TiMg2H6 in P-3m1, #164; r2SCAN meta-GGA; theoretical band-gap energy 0.00 eV
ZrAl3ZnN5 in P2_1, #4; Boltzmann equation in the hybrid HSE06; coherence (tunnelling) conductivity normalised to total κL at 300 K (HSE06 + BTE) 0.96 %; HSE06 Boltzmann-transport lattice thermal conductivity anisotropy (highest/lowest direction) at 300 K 1.20; phonon thermal conductivity κph in the direction where it is lowest, from the Boltzmann equation with HSE06 at 300 K 23.63 W m⁻¹ K⁻¹; mean relative phonon linewidth at 300 K (BTE, HSE06) 0.62 %; κl,avg (HSE06, T = 300 K) 25.4 W m⁻¹ K⁻¹
TaMo in Imma; the bands' velocities (r²SCAN, with PBEsol's spin-orbit correction); unscreened free-carrier plasma energy (r2SCAN meta-GGA, any SOC correction included) 6.52 eV
wurtzite GaN in P63mc; r2SCAN meta-GGA; G-modulus 114 GPa; Young's modulus E 287 GPa [measured: shear modulus = 118 GPa, Young's modulus = 294 GPa]
Cs3KNa2Y2O2F10 in C2/c, #15; HSE06 hybrid DFT; theoretical band-gap energy 5.25 eV
Ba2Pb in P63/mmc, (11-24) surface; r2SCAN meta-GGA; ionization potential (IP) 2.55 eV
AlCdGe3Si3AsS in R3m, #160, (01-18)-oriented surface; r2SCAN meta-GGA (remark: may be polar); γ_surf 1.12 J/m2
Mn3Ni2Mg3O8 in R-3m, #166, temperature: 300; Boltzmann equation in r²SCAN+U (remark: without scattering by spins); mean phonon thermal conductivity κph at 300 K calculated using r2SCAN with a Hubbard U correction 11.86 W m⁻¹ K⁻¹; smallest principal value of the lattice thermal conductivity tensor at 300 K from the Boltzmann transport equation with r²SCAN+U 11.66 W m⁻¹ K⁻¹; κ_lat anisotropy ratio (max/min) at 300 K from BTE calculations using r2SCAN with a Hubbard U correction 1.03
Dy2Pb2O7 in Fd-3m, #227; r2SCAN meta-GGA; ΔHf -2.34 eV per atom
MgZrB2O6 in R-3, #148, temperature: 300; r2SCAN meta-GGA; κL,c(300 K) from DFT (r2SCAN) + phonon BTE 7.72 W m⁻¹ K⁻¹; r2SCAN lattice thermal conductivity to linear CTE ratio κL/α at 300 K 1.41 MW/m
Ga2KF6 in F-43m, #216; r2SCAN meta-GGA; bulk modulus B 83 GPa
Cu4KS3 in P4/mmm, #123, (001)-oriented surface; r2SCAN meta-GGA; E_vac − EF 1.69 eV
Pt2FeSbO8 in Immm, #71; r²SCAN+U; G-modulus 92 GPa; Young's modulus E 243 GPa
CuAlGeSiN4 in Pc; r2SCAN meta-GGA; ε∞ 5.36
TiNb3O in P4/nmm, (001) surface; DFT (PBEsol); E_vac − EF 2.76 eV
ZrN in P63/mmc; r²SCAN+rVV10; magnetic moment 0.00 μB per atom